First-principles data

trigonal NV<sub>2</sub> in P-31m, Si impurity, rich limits from the elemental reference phases or the onset of spontaneous vacancy formation, neglecting secondary compound phases by DFT (r2SCAN) (remark: not checked against measurements) -> equilibrium activation energy for diffusion by the interstitial mechanism, relative to its most stable site (V-rich limit) 4.08 eV, equilibrium activation energy for diffusion by the interstitial mechanism, relative to its most stable site (N-rich limit) 5.26 eV
orthorhombic IrSi in Pnma, Pd impurity, rich limits from the elemental reference phases or the onset of spontaneous vacancy formation, neglecting secondary compound phases by DFT (r2SCAN) (remark: not checked against measurements) -> equilibrium activation energy for diffusion by the interstitial mechanism, relative to its most stable site (Ir-rich limit) 3.39 eV, equilibrium activation energy for diffusion by the interstitial mechanism, relative to its most stable site (Si-rich limit) 4.86 eV
Mo3Si in Pm-3n, dissolved Os, rich limits set by the pure elements or spontaneous vacancies, ignoring other compounds by optB86b-vdW on r2SCAN geometries (remark: not checked against measurements; a lower, disordered structure isn't counted; this route is in doubt) -> equilibrium activation energy for diffusion by the interstitial mechanism, relative to its most stable site (Mo-rich limit) 7.33 eV, equilibrium activation energy for diffusion by the interstitial mechanism, relative to its most stable site (Si-rich limit) 7.36 eV
cubic CNb in Fm-3m, Ir impurity, rich limits from the elemental reference phases or the onset of spontaneous vacancy formation, neglecting secondary compound phases by DFT (r2SCAN) (remark: not checked against measurements; this route is in doubt) -> equilibrium activation energy for diffusion by the interstitial mechanism, relative to its most stable site (Nb-rich limit) 6.86 eV, equilibrium activation energy for diffusion by the interstitial mechanism, relative to its most stable site (C-rich limit) 6.92 eV
cubic Ni<sub>3</sub>Si in Pm-3m, V impurity, rich limits from the elemental reference phases or the onset of spontaneous vacancy formation, neglecting secondary compound phases by optB86b-vdW on r2SCAN geometries (remark: not checked against measurements) -> equilibrium activation energy for diffusion by the interstitial mechanism, relative to its most stable site (Ni-rich limit) 5.34 eV, equilibrium activation energy for diffusion by the interstitial mechanism, relative to its most stable site (Si-rich limit) 4.41 eV
tetragonal Si<sub>2</sub>W in I4/mmm, Cd impurity, rich limits from the elemental reference phases or the onset of spontaneous vacancy formation, neglecting secondary compound phases by PBEsol on r2SCAN geometries (remark: not checked against measurements; may not be converged with the cell's size; a lower, disordered structure isn't counted; this route is in doubt) -> equilibrium activation energy for diffusion by the interstitial mechanism, relative to its most stable site (W-rich limit) 7.13 eV, equilibrium activation energy for diffusion by the interstitial mechanism, relative to its most stable site (Si-rich limit) 6.46 eV
trigonal NNb<sub>2</sub> in P-31m, Sb impurity, rich limits from the elemental reference phases or the onset of spontaneous vacancy formation, neglecting secondary compound phases by optB86b-vdW on r2SCAN geometries (remark: not checked against measurements; a lower, disordered structure isn't counted; this route is in doubt) -> equilibrium activation energy for diffusion by the interstitial mechanism, relative to its most stable site (Nb-rich limit) 4.86 eV, equilibrium activation energy for diffusion by the interstitial mechanism, relative to its most stable site (N-rich limit) 6.43 eV
hexagonal NbSi<sub>2</sub> in P6<sub>2</sub>22, Cd impurity, rich limits from the elemental reference phases or the onset of spontaneous vacancy formation, neglecting secondary compound phases by PBEsol on r2SCAN geometries (remark: not checked against measurements) -> equilibrium activation energy for diffusion by the interstitial mechanism, relative to its most stable site (Nb-rich limit) 5.18 eV, equilibrium activation energy for diffusion by the interstitial mechanism, relative to its most stable site (Si-rich limit) 4.19 eV
MoC in P-6m2, dissolved Mg, rich limits set by the pure elements or spontaneous vacancies, ignoring other compounds by optB86b-vdW on r2SCAN geometries (remark: not checked against measurements) -> equilibrium activation energy for diffusion by the interstitial mechanism, relative to its most stable site (Mo-rich limit) 5.84 eV, equilibrium activation energy for diffusion by the interstitial mechanism, relative to its most stable site (C-rich limit) 6.29 eV
hexagonal NTa in P-62m, Mn impurity, rich limits from the elemental reference phases or the onset of spontaneous vacancy formation, neglecting secondary compound phases by RPBE on r2SCAN geometries (remark: not checked against measurements; may not be converged with the cell's size; this route is in doubt) -> equilibrium activation energy for diffusion by the interstitial mechanism, relative to its most stable site (Ta-rich limit) 6.29 eV, equilibrium activation energy for diffusion by the interstitial mechanism, relative to its most stable site (N-rich limit) 8.26 eV
Ta2C in P-3m1, dissolved Fe, rich limits set by the pure elements or spontaneous vacancies, ignoring other compounds by optB86b-vdW on r2SCAN geometries (remark: not checked against measurements) -> equilibrium activation energy for diffusion by the interstitial mechanism, relative to its most stable site (Ta-rich limit) 4.36 eV, equilibrium activation energy for diffusion by the interstitial mechanism, relative to its most stable site (C-rich limit) 5.35 eV
hexagonal CW in P-6m2, Ta impurity, rich limits from the elemental reference phases or the onset of spontaneous vacancy formation, neglecting secondary compound phases by RPBE on r2SCAN geometries (remark: not checked against measurements; this route is in doubt) -> equilibrium activation energy for diffusion by the interstitial mechanism, relative to its most stable site (W-rich limit) 14.74 eV, equilibrium activation energy for diffusion by the interstitial mechanism, relative to its most stable site (C-rich limit) 15.15 eV
Ni2Si in Pnma, dissolved Li, rich limits set by the pure elements or spontaneous vacancies, ignoring other compounds by optB86b-vdW on r2SCAN geometries (remark: not checked against measurements) -> equilibrium activation energy for diffusion by the interstitial mechanism, relative to its most stable site (Ni-rich limit) 3.93 eV, equilibrium activation energy for diffusion by the interstitial mechanism, relative to its most stable site (Si-rich limit) 3.62 eV
cubic CTi in Fm-3m, Cd impurity, rich limits from the elemental reference phases or the onset of spontaneous vacancy formation, neglecting secondary compound phases by PBEsol on r2SCAN geometries (remark: not checked against measurements) -> equilibrium activation energy for diffusion by the interstitial mechanism, relative to its most stable site (Ti-rich limit) 8.01 eV, equilibrium activation energy for diffusion by the interstitial mechanism, relative to its most stable site (C-rich limit) 7.34 eV
hexagonal NV in P-6m2, Os impurity, rich limits from the elemental reference phases or the onset of spontaneous vacancy formation, neglecting secondary compound phases by DFT (r2SCAN) (remark: not checked against measurements) -> equilibrium activation energy for diffusion by the interstitial mechanism, relative to its most stable site (V-rich limit) 10.54 eV, equilibrium activation energy for diffusion by the interstitial mechanism, relative to its most stable site (N-rich limit) 13.25 eV
cubic NW in Pm-3m, Pd impurity, rich limits from the elemental reference phases or the onset of spontaneous vacancy formation, neglecting secondary compound phases by optB86b-vdW on r2SCAN geometries (remark: not checked against measurements) -> equilibrium activation energy for diffusion by the interstitial mechanism, relative to its most stable site (W-rich limit) 4.52 eV, equilibrium activation energy for diffusion by the interstitial mechanism, relative to its most stable site (N-rich limit) 5.32 eV